First-principles data

r2SCAN gives Mn₂Pd₅Cu intermetallic (space group I4/mmm) a formation energy of -0.35 eV/atom.
r2SCAN gives Ba₈AgIn₂ intermetallic (space group C2/m) a formation energy of -0.29 eV/atom.
r²SCAN+U gives RbU(PO₄)₂ (space group P-3m1) a formation energy of -2.82 eV/atom.
r2SCAN gives Ba₂Ca₃Au₂ intermetallic (space group C2/m) a formation energy of -0.51 eV/atom.
r²SCAN+rVV10 predicts that potassium silver zirconium sulfide (KAg₃ZrS₄) (space group P-43m) has a formation energy of -0.88 eV/atom.
r2SCAN gives MnPd9Cu2 (space group P4/mmm) a formation energy of -0.16 eV/atom.
r2SCAN gives Ca2CuSn2 (space group C2/m) a formation energy of -0.60 eV/atom.
r2SCAN predicts that sodium chromium neptunium oxide (Na₂CrNpO₆) (space group P2₁/c) has a formation energy of -2.47 eV/atom.
r2SCAN gives Hf2MnFeIr2Al2 (space group P-4m2) a formation energy of -0.70 eV/atom.
r2SCAN predicts that Y₂Cu₆Zn intermetallic (space group P-3m1) has a formation energy of -0.18 eV/atom.
r²SCAN+rVV10 gives La₄Te₂S₃ (space group Cmce) a formation energy of -2.19 eV/atom.
r2SCAN gives CaY₂Al₆ intermetallic (space group P6/mmm) a formation energy of -0.44 eV/atom.
r2SCAN gives CaYAuSn intermetallic (space group F-43m) a formation energy of -0.82 eV/atom.
r²SCAN+U predicts that Ni5(SeO3)4Cl2 (space group P-1) has a formation energy of -1.08 eV/atom.
r2SCAN gives LaPd2Si (space group Pnma) a formation energy of -0.94 eV/atom.
r²SCAN+rVV10 predicts that copper zinc manganese telluride (Cu₂ZnMnTe₄) (space group I-42m) has a formation energy of -0.24 eV/atom.
r²SCAN+U gives Sr₂CaCu₆(BO₃)₆ (space group C2) a formation energy of -2.18 eV/atom.
r2SCAN predicts that NiRh₂Ir₈ intermetallic (space group C2/m) has a formation energy of 0.00 eV/atom.
r2SCAN gives yttrium cobalt germanide (Y₃Co₂Ge₇) (space group Cmmm) a formation energy of -0.57 eV/atom.
r2SCAN gives Ti₂GaAl₆ intermetallic (space group C2/m) a formation energy of -0.30 eV/atom.
r²SCAN+U predicts that zinc chromium tantalum oxide (Zn₂CrTa₂O₈) (space group C2/c) has a formation energy of -2.54 eV/atom.
r2SCAN gives Hf₂ZrAl intermetallic (space group P4/mmm) a formation energy of -0.26 eV/atom.
r2SCAN predicts that Au₂AgIn intermetallic (space group I-4m2) has a formation energy of -0.15 eV/atom.
r2SCAN gives Sr₂Au₅Ga₄ intermetallic (space group Fmmm) a formation energy of -0.52 eV/atom.